Compound; Symmetry; Case; Functional; Remark; Result
monoclinic yttrium thorium silicide (YThSi2); P21/m, monoclinic; -; RPBE; -; RPBE-calculated nitrogen adsorption energy ΔE_N* -1.42 eV
cubic magnesium tin oxide (Mg6SnO8); Fm-3m, cubic; -; HSE06 hybrid DFT; -; enthalpy of formation -2.52 eV/atom
triclinic bismuth niobium oxide (BiNb5O15); P-1, triclinic; -; r2SCAN meta-GGA; -; enthalpy of formation -2.50 eV/atom
tetragonal TaNb intermetallic; P4/nmm, tetragonal; (103) slab; r2SCAN meta-GGA; -; specific surface energy 2.46 J m-2
tetragonal strontium thorium antimonide (SrTh3Sb2); P4/nmm, tetragonal; -; r2SCAN+rVV10; -; average volume per atom 31.7 A^3/atom
Ba4Cu5Ag; Amm2; (001) surface; r2SCAN meta-GGA; -; specific surface energy 0.24 J m-2
tetragonal vanadium boride (V5B6); I41/amd, tetragonal; (112) slab; r2SCAN meta-GGA; -; specific surface energy 3.31 J m-2
Mg6Zn7InTe7Se7; R3; (10-11) surface; r2SCAN meta-GGA; may be polar; specific surface energy 0.44 J m-2